Calculated properties

With LAK on r2SCAN geometries, we obtain for an O atom (bonded to 1 In and 3 Zn; 2.96 Å from the defect) at an O vacancy holding one H (charge -1; as H on metal; the missing O was bonded to 3 In; nearest metals In at 1.7 Å, In at 1.8 Å, In at 2.2 Å, Zn at 3.1 Å and In at 3.2 Å) in InGaZnO4 in the amorphous phase (remark: such values missed their lab check; a learned potential made the glass; it may ionize in a larger cell; metals trap two of the electrons, and in HSE06 such forms are almost never as stable as charge +1) a ¹⁷O NMR quadrupolar coupling parameter C_Q of 1.64 MHz. Calculations on Cu2LaSi2 (I4/mmm) (orientation-averaged, single crystal, diffuse surface scattering (p = 0)) with r2SCAN + a Boltzmann size-effect model (remark: not checked against measurements; its bulk resistivity comes from a calculation that missed its lab check) yield an electrical resistivity at T = 295 K for a square cross-section interconnect line with 5 nm width of 42.5 uOhm cm, an electrical resistivity at T = 295 K for a square cross-section interconnect line with 10 nm width of 27.6 uOhm cm, an electrical resistivity at T = 295 K for a square cross-section interconnect line with 20 nm width of 20.0 uOhm cm and an electrical resistivity at T = 295 K for a square cross-section interconnect line with 50 nm width of 15.5 uOhm cm. Calculations on an In atom (bonded to 5 O; to 6 O without the defect; 3.72 Å from the defect) at interstitial H (charge -1; as H on metal; nearest metals Zn at 1.6 Å, In at 1.9 Å, Ga at 2.5 Å, Ga at 3.0 Å and Ga at 3.4 Å) in amorphous In-Ga-Zn oxide (In:Ga:Zn = 1:1:2) with LAK on r2SCAN geometries (remark: such values missed their lab check, which had only other elements; a learned potential made the glass; usually not the lowest form at this charge; includes a lasting rearrangement of the glass) yield a ¹¹⁵In quadrupole coupling C_Q (eQV_zz/h) of -234 MHz. With r2SCAN, we obtain for NbSi2 (P6222) (C40-structured) a Bader charge of Nb on the site beside 10 Si of 0.87 e and a QB of Si (5 Si + 5 Nb neighbours) of -0.44 e. Calculations on dissociative ionization of gaseous Nb(CF3)Cl4 into Nb(CF3)Cl3 + Cl⁺ + 2 e⁻ by electron impact with B2GP-PLYP-D3(BJ)//ωB97X-D3(BJ) (remark: not checked against measurements) yield a 0 K thermochemical threshold energy of 16.11 eV. Calculations on the (Y_Hf + V_O) complex in baddeleyite-type HfO2 (O sublattice position coordinated by 3 Hf atoms, mean separation 2.08 Å, total spin magnetization 1 μB (charge state 0), 0 μB (charge state -1)) with HSE06 (remark: such barriers missed their lab check, and real ones can be far lower) yield a classical barrier for electron capture at charge state 0 (configuration-coordinate diagram) of 0.02 eV and a nonradiative electron capture barrier in the Marcus approximation, charge state 0 before capture of 0.02 eV. Calculations on AB-type thermal ALD of Mo on Mo(321) (A = Mo(CH2CHCH2)Cp(CO)2, B = O3) (doses: 10 Pa for 2 s then 100 Pa for 10 s, with 5 s purges) with a mean-field microkinetic model on optB88-vdW//rev-vdW-DF2 (worse than guessing on published processes) (remark: this model missed its lab check; the growth of metal is probably false, as such processes give oxides; every site acts as a step edge in the model; the precursor already loosens a ligand as it lands; the model has no sink for the precursor's carbon, so any that stays limits growth; saturation is unsure, as dense layers rebuild the surface; self-limited growth) yield a net Mo gain per ALD cycle at a substrate temperature of 400 °C of 2.7 atoms/nm². With r2SCAN, we obtain for an In atom (bonded to 6 O at 2.10 to 2.33 Å) in amorphous In-Ga-O with In:Ga = 1:2 (melt-quench model no. 4, without defects) (remark: such values missed their lab check, which had only other elements; a learned potential made the glass) a ¹¹⁵In quadrupole coupling C_Q (eQV_zz/h) of -154 MHz and a ηQ of 0.37.